Computed values

When F on O's site next to Nb on Hf's site in monoclinic HfO2 (P21/c) (charge +1, spin 1/2, on the O site with 3 Hf at a mean 2.08 Å, about C1 symmetry, nucleus: O with 1 Nb at 2.14 Å and 3 Hf at 2.14 to 2.26 Å, 2.14 Å from the atom with the most spin) is calculated with r²SCAN on HSE06 geometries, the quadrupole coupling eQVzz/h of ¹⁷O is -1.05 MHz and the net spin on the atom (in its Voronoi cell) is 0.033 electrons.
When Hf on Y's site next to Zr on Y's site in cubic Y2O3 (Ia-3) (charge +1, spin 1/2, on the Y site with 6 O at a mean 2.28 Å and the Y site with 6 O at a mean 2.28 Å, about C1 symmetry, nucleus: O with 1 Hf at 2.09 Å, 1 Zr at 2.21 Å and 2 Y at 2.37 to 2.44 Å, 2.21 Å from the atom with the most spin) is calculated with r²SCAN on HSE06 geometries, the quadrupole coupling eQVzz/h of ¹⁷O is 0.79 MHz and the net spin on the atom (in its Voronoi cell) is 0.072 electrons.
We ran r²SCAN on HSE06 geometries on Os on In's site in bixbyite In2O3 (Ia-3) (charge +2, spin 3/2, on the In site with 6 O at a mean 2.18 Å, about S6 symmetry, nucleus: O with 4 In at 2.16 to 2.21 Å, 4.49 Å from the atom with the most spin, mean of 6 alike) and found that its quadrupole coupling eQVzz/h of ¹⁷O is 0.94 MHz and its net spin on the atom (in its Voronoi cell) is 0.004 electrons.
We ran r²SCAN on HSE06 geometries on a La-site vacancy complexed with Hf replacing La in hexagonal lanthanum sesquioxide (P-3m1, no. 164) (charge -1, spin 1/2, about C1 symmetry, nucleus: O with 1 Hf at 2.09 Å, 1 O at 2.20 Å and 2 La at 2.41 to 2.56 Å, part of the defect, 2.2 Å from the atom with the most spin) (remark: this charge is never the stable one; not fully relaxed) and found that its quadrupole coupling eQVzz/h of ¹⁷O is -6.99 MHz and its net spin on the atom (in its Voronoi cell) is 0.454 electrons.
We ran r²SCAN on HSE06 geometries on Y replacing Zr complexed with P replacing Si in zirconium(IV) silicate (I4_1/amd, no. 141) (charge +1, spin 1/2, about Cs symmetry, nucleus: O with 1 Si at 1.63 Å and 2 Zr at 2.15 to 2.27 Å, 2.72 Å from the atom with the most spin, mean of 2 alike) and found that its quadrupole coupling eQVzz/h of ¹⁷O is -2.31 MHz and its net spin on the atom (in its Voronoi cell) is 0.049 electrons.
When an interstitial Cu atom complexed with Mg replacing Al in corundum (aluminum(III) oxide) (charge -1, spin 1/2, about C3 symmetry, nucleus: O with 3 Al at 1.79 to 1.88 Å and 1 Cu at 2.14 Å, 2.38 Å from the atom with the most spin, mean of 3 alike) is calculated with DD-PBE0 on HSE06 geometries (remark: this charge is never the stable one; the sign means little, as η is near 1), the quadrupole coupling eQVzz/h of ¹⁷O is 2.37 MHz.
We ran r²SCAN on HSE06 geometries on Hg replacing Ge in rutile germanium(IV) oxide (P4_2/mnm, no. 136) (charge -1, spin 1/2, about D2h symmetry, nucleus: O with 3 Ge at 1.87 to 1.90 Å, 4.46 Å from the atom with the most spin, mean of 8 alike) and found that its quadrupole coupling eQVzz/h of ¹⁷O is 7.86 MHz and its net spin on the atom (in its Voronoi cell) is 0.009 electrons.
We ran r²SCAN on HSE06 geometries on an O-site vacancy complexed with Ca replacing Ga in beta-gallium sesquioxide (charge +3, spin 1, on the Ga site with 4 O at a mean 1.84 Å and the O site with 3 Ga at a mean 1.91 Å, about C1 symmetry, nucleus: O with 2 Ga at 1.91 to 2.07 Å and 1 Ca at 2.37 Å, with the most spin, mean of 2 alike) and found that its quadrupole coupling eQVzz/h of ¹⁷O is -10.7 MHz and its net spin on the atom (in its Voronoi cell) is 0.748 electrons.
When Os replacing Ti in rutile (titanium(IV) oxide) (charge -1, spin 1/2, about C2h symmetry, nucleus: O with 3 Ti at 1.92 to 2.03 Å, 4.09 Å from the atom with the most spin, mean of 4 alike) is calculated with HSE06 (remark: the sign means little, as η is near 1), the quadrupole coupling eQVzz/h of ¹⁷O is 1.69 MHz and the field-gradient asymmetry η is 0.95.
When B on Mg's site next to a vacancy of Mg in MgO (Fm-3m) (charge 0, spin 1/2, about Cs symmetry, nucleus: O with 5 Mg at 2.13 to 2.23 Å, with the most spin) is calculated with r²SCAN on HSE06 geometries (remark: HSE06, which gave the structure, may spread the hole too far), the quadrupole coupling eQVzz/h of ¹⁷O is -10.4 MHz and the net spin on the atom (in its Voronoi cell) is 0.574 electrons.
We ran r²SCAN on HSE06 geometries on Y replacing Hf complexed with P replacing Si in hafnon (hafnium(IV) silicate) (charge +1, spin 1/2, about Cs symmetry, nucleus: O with 1 Si at 1.69 Å, 1 Hf at 2.25 Å and 1 Y at 2.48 Å, with the most spin) and found that its quadrupole coupling eQVzz/h of ¹⁷O is -6.17 MHz and its net spin on the atom (in its Voronoi cell) is 0.437 electrons.
We ran r²SCAN on HSE06 geometries on an In-site vacancy complexed with N replacing O in indium gallium zinc oxide (P2/m, no. 10) (Ga and Zn ordered in rows, charge -1, spin 1/2, on the In site with 6 O at a mean 2.19 Å and the O site with 1 Ga and 3 In at a mean 2.15 Å, about C1 symmetry, nucleus: O with 2 Ga at 1.88 to 1.95 Å and 2 Zn at 2.00 to 2.25 Å, 2.72 Å from the atom with the most spin) (remark: this charge is never the stable one) and found that its quadrupole coupling eQVzz/h of ¹⁷O is 4.39 MHz and its net spin on the atom (in its Voronoi cell) is 0.028 electrons.